| formula | space group | system | method | result |
|---|---|---|---|---|
| TaW2Mo | Fm-3m | - | PBEsol | density of states within about 0.4 eV of the Fermi energy 0.446 states/eV per atom |
| HfCoIn₅ | P4/mmm | neutral indium vacancy (12-fold site), 28 atoms per supercell | HSE06 | density of states within about 0.4 eV of the Fermi energy 0.329 states/eV per atom |
| HfGe | Fm3̄m | neutral oxygen in an interstitial position, 32 atoms per supercell | LAK | density of states within about 0.4 eV of the Fermi energy 0.224 states/eV per atom |
| YCuAl2 | C2/m | neutral Y vacancy (20-fold site), 36-atom cell | LDA | density of states within about 0.4 eV of the Fermi energy 0.547 states/eV per atom |
| Y₃CTe | Cmcm | hafnium replacing yttrium (14-fold site), 1 of 18 replaced | AM05 | density of states within about 0.4 eV of the Fermi energy 0.738 states/eV per atom |
| Hf₄Co₇Si₆ | Im3̄m | gold replacing cobalt (6-fold site), 1 of 14 replaced | v2-sregTM | density of states within about 0.4 eV of the Fermi energy 0.576 states/eV per atom |
| NbNi₂Al₅ | C2/m | - | vdW-DF2 | density of states within about 0.4 eV of the Fermi energy 0.318 states/eV per atom |
| Ti₄InC₂P | P6̄m2 | - | HSE06 | density of states within about 0.4 eV of the Fermi energy 0.362 states/eV per atom |
| Fe₄Al₃Si | P4/mmm | germanium replacing aluminum (14-fold site), 1 of 12 replaced | optB86b-vdW | density of states within about 0.4 eV of the Fermi energy 0.969 states/eV per atom; DOS spin polarization near EF -31.68 %; total spin moment per cell 4.88 Bohr magnetons; maximum local spin moment 0.628 Bohr magnetons |
| Sc₅TeSe₅ | P1̄ | - | HSE06 | density of states within about 0.4 eV of the Fermi energy 0.366 states/eV per atom |
| MgCd₂Sc₆In₃ | C2/m | - | LDA | density of states within about 0.4 eV of the Fermi energy 0.815 states/eV per atom |
| CoAl₇ | P2/m | copper replacing aluminum (site 2 of 5), 1 of 28 replaced | revTPSS | density of states within about 0.4 eV of the Fermi energy 0.451 states/eV per atom |
| Ba₂Pt₅Au₅ | Pmmm | calcium replacing barium (next to 6 Au and 12 Pt), 1 of 4 replaced | PBEsol | density of states within about 0.4 eV of the Fermi energy 0.481 states/eV per atom |
| Hf₄Fe₄Ir₂Rh₂AlIn₃ | Fmm2 | - | TPSS | density of states within about 0.4 eV of the Fermi energy 0.335 states/eV per atom |
| OsRuFe₂P₄ | Pm | - | PBEsol | density of states within about 0.4 eV of the Fermi energy 0.462 states/eV per atom; DOS spin polarization near EF -8.53 %; G_VRH 125.5 GPa; Young's modulus (Voigt–Reuss–Hill average) 320.4 GPa; Γ-point frequency of the computational cell's topmost phonon branch 465.6 1/cm; maximum local spin moment 0.192 Bohr magnetons |
| HfCu₄Zn₄ | I4/mmm | lithium replacing zinc, 1 of 12 replaced | PBEsol | density of states within about 0.4 eV of the Fermi energy 0.331 states/eV per atom |